DFT results

HSE06 + transition-state theory with r2SCAN prefactors gives interstitial hydrogen in low-density amorphous InGaZnO4 (4.75 g/cm³) (structure 6, 168 atoms per cell) (remark: a learned potential made the glass; the activation energy is too high, to judge by measurements) a log10 D (cm²/s) at 100 °C, EF at the CBM, with trapping in charge state -1 of -20.8, a log10 D (cm²/s) at 200 °C, EF at the CBM, with trapping in charge state -1 of -16.8, a log10 D (cm²/s) at 300 °C, EF at the CBM, with trapping in charge state -1 of -14.2 and a log10 D (cm²/s) at 400 °C, EF at the CBM, with trapping in charge state -1 of -12.3.